{"formula": "one adsorbed Nb atom on an Au(111) substrate", "xc": "transition-state theory on RPBE with r²SCAN+rVV10's prefactor", "remark": "the same calculation in r2SCAN+rVV10 missed its lab check on barriers; the adatom is metastable, as it's lower once it enters or rearranges the surface; the prefactor is assumed, and may be tenfold off", "atomic exchange rate per path, adatom with surface atom, at 25 °C [s⁻¹]": 1e+11}